DFT results

spinel MgRh2O4 (temperature: 300, mass of: Rh, mass: 27.0) was studied in Boltzmann equation in r2SCAN, with Rh's mass set to 27, where its wave-like tunneling fraction of the lattice thermal conductivity at 300 K from the Boltzmann transport equation in r2SCAN with the mass of one element altered equals 1.29 %, its four-phonon contribution to the total scattering rate of heat-carrying phonons at 300 K with one element's mass modified (BTE, r2SCAN) equals 2.5 %, its Λ_50 at 300 K (phonon BTE, r2SCAN, mass of one element changed) equals 129.1 nm, its κ_L along a at 300 K (BTE, r2SCAN, one element's mass modified) equals 55.12 W/mK, its b-axis lattice thermal conductivity at 300 K (BTE, r2SCAN) with the atomic mass of one element changed equals 55.12 W/mK and its r²SCAN Boltzmann transport lattice thermal conductivity κ_lat along c at 300 K with an artificial mass for one element equals 55.12 W/mK.
BeWN2 (P63mc, #186) (temperature: 300, mass of: N, mass: 3.0) was studied in Boltzmann equation in r2SCAN, with N's mass set to 3, where its wave-like tunneling fraction of the lattice thermal conductivity at 300 K from the Boltzmann transport equation in r2SCAN with the mass of one element altered equals 0.06 %, its four-phonon contribution to the total scattering rate of heat-carrying phonons at 300 K with one element's mass modified (BTE, r2SCAN) equals 5.7 %, its Λ_50 at 300 K (phonon BTE, r2SCAN, mass of one element changed) equals 265.8 nm, its κ_L along a at 300 K (BTE, r2SCAN, one element's mass modified) equals 105.20 W/mK, its b-axis lattice thermal conductivity at 300 K (BTE, r2SCAN) with the atomic mass of one element changed equals 105.20 W/mK and its r²SCAN Boltzmann transport lattice thermal conductivity κ_lat along c at 300 K with an artificial mass for one element equals 109.83 W/mK.
BiIrS (P213) (temperature: 300, mass of: S, mass: 79.0) was studied in Boltzmann equation in r2SCAN+rVV10, with S's mass set to 79, where its wave-like tunneling fraction of the lattice thermal conductivity at 300 K from the Boltzmann transport equation in r2SCAN with the mass of one element altered equals 1.00 %, its four-phonon contribution to the total scattering rate of heat-carrying phonons at 300 K with one element's mass modified (BTE, r2SCAN) equals 3.0 %, its Λ_50 at 300 K (phonon BTE, r2SCAN, mass of one element changed) equals 112.6 nm, its κ_L along a at 300 K (BTE, r2SCAN, one element's mass modified) equals 11.24 W/mK, its b-axis lattice thermal conductivity at 300 K (BTE, r2SCAN) with the atomic mass of one element changed equals 11.24 W/mK and its r²SCAN Boltzmann transport lattice thermal conductivity κ_lat along c at 300 K with an artificial mass for one element equals 11.24 W/mK.
CuAu-ordered GaAlN2 (P-4m2) (temperature: 300, mass of: Al, mass: 69.7) was studied in Boltzmann equation in r2SCAN, with Al's mass set to 69.7, where its wave-like tunneling fraction of the lattice thermal conductivity at 300 K from the Boltzmann transport equation in r2SCAN with the mass of one element altered equals 0.02 %, its four-phonon contribution to the total scattering rate of heat-carrying phonons at 300 K with one element's mass modified (BTE, r2SCAN) equals 5.9 %, its Λ_50 at 300 K (phonon BTE, r2SCAN, mass of one element changed) equals 240.1 nm, its κ_L along a at 300 K (BTE, r2SCAN, one element's mass modified) equals 231.11 W/mK, its b-axis lattice thermal conductivity at 300 K (BTE, r2SCAN) with the atomic mass of one element changed equals 231.11 W/mK and its r²SCAN Boltzmann transport lattice thermal conductivity κ_lat along c at 300 K with an artificial mass for one element equals 215.78 W/mK.
Within Boltzmann equation in r2SCAN, with Au's mass set to 63.5, LuAuO2 (R-3m, #166) (temperature: 300, mass of: Au, mass: 63.5) is found to have a wave-like tunneling fraction of the lattice thermal conductivity at 300 K from the Boltzmann transport equation in r2SCAN with the mass of one element altered of 1.19 %, a four-phonon contribution to the total scattering rate of heat-carrying phonons at 300 K with one element's mass modified (BTE, r2SCAN) of 24.5 %, a Λ_50 at 300 K (phonon BTE, r2SCAN, mass of one element changed) of 140.9 nm, a κ_L along a at 300 K (BTE, r2SCAN, one element's mass modified) of 10.43 W/mK, a b-axis lattice thermal conductivity at 300 K (BTE, r2SCAN) with the atomic mass of one element changed of 10.43 W/mK and a r²SCAN Boltzmann transport lattice thermal conductivity κ_lat along c at 300 K with an artificial mass for one element of 10.94 W/mK.
Within Boltzmann equation in r2SCAN, with K's mass set to 133, K8SnSb4 (Fd-3m) (temperature: 300, mass of: K, mass: 133.0) is found to have a wave-like tunneling fraction of the lattice thermal conductivity at 300 K from the Boltzmann transport equation in r2SCAN with the mass of one element altered of 17.00 %, a four-phonon contribution to the total scattering rate of heat-carrying phonons at 300 K with one element's mass modified (BTE, r2SCAN) of 6.0 %, a Λ_50 at 300 K (phonon BTE, r2SCAN, mass of one element changed) of 34.3 nm, a κ_L along a at 300 K (BTE, r2SCAN, one element's mass modified) of 0.53 W/mK, a b-axis lattice thermal conductivity at 300 K (BTE, r2SCAN) with the atomic mass of one element changed of 0.53 W/mK and a r²SCAN Boltzmann transport lattice thermal conductivity κ_lat along c at 300 K with an artificial mass for one element of 0.53 W/mK.
Ba4Y3AgAl4O15 (P3m1, #156) (temperature: 300, mass of: Ag, mass: 23.0) was studied in Boltzmann equation in r2SCAN, with Ag's mass set to 23, where its wave-like tunneling fraction of the lattice thermal conductivity at 300 K from the Boltzmann transport equation in r2SCAN with the mass of one element altered equals 53.52 %, its four-phonon contribution to the total scattering rate of heat-carrying phonons at 300 K with one element's mass modified (BTE, r2SCAN) equals 13.3 %, its Λ_50 at 300 K (phonon BTE, r2SCAN, mass of one element changed) equals 10.7 nm, its κ_L along a at 300 K (BTE, r2SCAN, one element's mass modified) equals 1.08 W/mK, its b-axis lattice thermal conductivity at 300 K (BTE, r2SCAN) with the atomic mass of one element changed equals 1.08 W/mK and its r²SCAN Boltzmann transport lattice thermal conductivity κ_lat along c at 300 K with an artificial mass for one element equals 1.55 W/mK.
MoSi2-type OsAl2 (temperature: 300, mass of: Al, mass: 9.0) was studied in Boltzmann equation in r2SCAN, with Al's mass set to 9, where its wave-like tunneling fraction of the lattice thermal conductivity at 300 K from the Boltzmann transport equation in r2SCAN with the mass of one element altered equals 0.31 %, its four-phonon contribution to the total scattering rate of heat-carrying phonons at 300 K with one element's mass modified (BTE, r2SCAN) equals 3.7 %, its Λ_50 at 300 K (phonon BTE, r2SCAN, mass of one element changed) equals 134.1 nm, its κ_L along a at 300 K (BTE, r2SCAN, one element's mass modified) equals 39.52 W/mK, its b-axis lattice thermal conductivity at 300 K (BTE, r2SCAN) with the atomic mass of one element changed equals 39.52 W/mK and its r²SCAN Boltzmann transport lattice thermal conductivity κ_lat along c at 300 K with an artificial mass for one element equals 33.00 W/mK.
Within Boltzmann equation in r2SCAN+rVV10, with I's mass set to 35.5, MgIn2Se2I2 (R-3m, #166) (temperature: 300, mass of: I, mass: 35.5) is found to have a wave-like tunneling fraction of the lattice thermal conductivity at 300 K from the Boltzmann transport equation in r2SCAN with the mass of one element altered of 1.00 %, a four-phonon contribution to the total scattering rate of heat-carrying phonons at 300 K with one element's mass modified (BTE, r2SCAN) of 11.0 %, a Λ_50 at 300 K (phonon BTE, r2SCAN, mass of one element changed) of 33.3 nm, a κ_L along a at 300 K (BTE, r2SCAN, one element's mass modified) of 7.59 W/mK, a b-axis lattice thermal conductivity at 300 K (BTE, r2SCAN) with the atomic mass of one element changed of 7.59 W/mK and a r²SCAN Boltzmann transport lattice thermal conductivity κ_lat along c at 300 K with an artificial mass for one element of 0.57 W/mK.
MgAlSiP3 (C222) (temperature: 300, mass of: Al, mass: 69.7) was studied in Boltzmann equation in r2SCAN, with Al's mass set to 69.7, where its wave-like tunneling fraction of the lattice thermal conductivity at 300 K from the Boltzmann transport equation in r2SCAN with the mass of one element altered equals 0.57 %, its four-phonon contribution to the total scattering rate of heat-carrying phonons at 300 K with one element's mass modified (BTE, r2SCAN) equals 5.7 %, its Λ_50 at 300 K (phonon BTE, r2SCAN, mass of one element changed) equals 252.8 nm, its κ_L along a at 300 K (BTE, r2SCAN, one element's mass modified) equals 20.50 W/mK, its b-axis lattice thermal conductivity at 300 K (BTE, r2SCAN) with the atomic mass of one element changed equals 28.59 W/mK and its r²SCAN Boltzmann transport lattice thermal conductivity κ_lat along c at 300 K with an artificial mass for one element equals 25.68 W/mK.
Cu2BeGeS4 (I-4, #82) (temperature: 300, mass of: Be, mass: 65.4) was studied in Boltzmann equation in r2SCAN, with Be's mass set to 65.4, where its wave-like tunneling fraction of the lattice thermal conductivity at 300 K from the Boltzmann transport equation in r2SCAN with the mass of one element altered equals 1.53 %, its four-phonon contribution to the total scattering rate of heat-carrying phonons at 300 K with one element's mass modified (BTE, r2SCAN) equals 10.0 %, its Λ_50 at 300 K (phonon BTE, r2SCAN, mass of one element changed) equals 166.6 nm, its κ_L along a at 300 K (BTE, r2SCAN, one element's mass modified) equals 9.86 W/mK, its b-axis lattice thermal conductivity at 300 K (BTE, r2SCAN) with the atomic mass of one element changed equals 9.86 W/mK and its r²SCAN Boltzmann transport lattice thermal conductivity κ_lat along c at 300 K with an artificial mass for one element equals 10.25 W/mK.
SrCaYInTe4 (P2/m, #10) (temperature: 300, mass of: Sr, mass: 137.3) was studied in Boltzmann equation in r2SCAN, with Sr's mass set to 137.3, where its wave-like tunneling fraction of the lattice thermal conductivity at 300 K from the Boltzmann transport equation in r2SCAN with the mass of one element altered equals 7.20 %, its four-phonon contribution to the total scattering rate of heat-carrying phonons at 300 K with one element's mass modified (BTE, r2SCAN) equals 16.5 %, its Λ_50 at 300 K (phonon BTE, r2SCAN, mass of one element changed) equals 18.0 nm, its κ_L along a at 300 K (BTE, r2SCAN, one element's mass modified) equals 1.71 W/mK, its b-axis lattice thermal conductivity at 300 K (BTE, r2SCAN) with the atomic mass of one element changed equals 1.95 W/mK and its r²SCAN Boltzmann transport lattice thermal conductivity κ_lat along c at 300 K with an artificial mass for one element equals 1.57 W/mK.
Within Boltzmann equation in r2SCAN, with Zn's mass set to 24.3, ordered Mg0.75Zn0.25O2 (R-3, #148) (temperature: 300, mass of: Zn, mass: 24.3) is found to have a wave-like tunneling fraction of the lattice thermal conductivity at 300 K from the Boltzmann transport equation in r2SCAN with the mass of one element altered of 3.00 %, a four-phonon contribution to the total scattering rate of heat-carrying phonons at 300 K with one element's mass modified (BTE, r2SCAN) of 7.0 %, a Λ_50 at 300 K (phonon BTE, r2SCAN, mass of one element changed) of 27.5 nm, a κ_L along a at 300 K (BTE, r2SCAN, one element's mass modified) of 28.93 W/mK, a b-axis lattice thermal conductivity at 300 K (BTE, r2SCAN) with the atomic mass of one element changed of 28.93 W/mK and a r²SCAN Boltzmann transport lattice thermal conductivity κ_lat along c at 300 K with an artificial mass for one element of 29.81 W/mK.
Within Boltzmann equation in r2SCAN+D4, with Pt's mass set to 60, PtSiS (R3m, #160) (temperature: 300, mass of: Pt, mass: 60.0) is found to have a wave-like tunneling fraction of the lattice thermal conductivity at 300 K from the Boltzmann transport equation in r2SCAN with the mass of one element altered of 0.15 %, a four-phonon contribution to the total scattering rate of heat-carrying phonons at 300 K with one element's mass modified (BTE, r2SCAN) of 3.8 %, a Λ_50 at 300 K (phonon BTE, r2SCAN, mass of one element changed) of 109.4 nm, a κ_L along a at 300 K (BTE, r2SCAN, one element's mass modified) of 67.31 W/mK, a b-axis lattice thermal conductivity at 300 K (BTE, r2SCAN) with the atomic mass of one element changed of 67.31 W/mK and a r²SCAN Boltzmann transport lattice thermal conductivity κ_lat along c at 300 K with an artificial mass for one element of 47.91 W/mK.
InGa2N3 (Cmc21, #36) (temperature: 300, mass of: In, mass: 69.7) was studied in Boltzmann equation in r2SCAN+rVV10, with In's mass set to 69.7, where its wave-like tunneling fraction of the lattice thermal conductivity at 300 K from the Boltzmann transport equation in r2SCAN with the mass of one element altered equals 0.35 %, its four-phonon contribution to the total scattering rate of heat-carrying phonons at 300 K with one element's mass modified (BTE, r2SCAN) equals 4.6 %, its Λ_50 at 300 K (phonon BTE, r2SCAN, mass of one element changed) equals 332.3 nm, its κ_L along a at 300 K (BTE, r2SCAN, one element's mass modified) equals 102.81 W/mK, its b-axis lattice thermal conductivity at 300 K (BTE, r2SCAN) with the atomic mass of one element changed equals 110.37 W/mK and its r²SCAN Boltzmann transport lattice thermal conductivity κ_lat along c at 300 K with an artificial mass for one element equals 105.85 W/mK.
Within Boltzmann equation in r2SCAN, with Ir's mass set to 48, IrBO3 (R-3c) (temperature: 300, mass of: Ir, mass: 48.0) is found to have a wave-like tunneling fraction of the lattice thermal conductivity at 300 K from the Boltzmann transport equation in r2SCAN with the mass of one element altered of 1.11 %, a four-phonon contribution to the total scattering rate of heat-carrying phonons at 300 K with one element's mass modified (BTE, r2SCAN) of 4.3 %, a Λ_50 at 300 K (phonon BTE, r2SCAN, mass of one element changed) of 80.8 nm, a κ_L along a at 300 K (BTE, r2SCAN, one element's mass modified) of 65.83 W/mK, a b-axis lattice thermal conductivity at 300 K (BTE, r2SCAN) with the atomic mass of one element changed of 65.83 W/mK and a r²SCAN Boltzmann transport lattice thermal conductivity κ_lat along c at 300 K with an artificial mass for one element of 64.64 W/mK.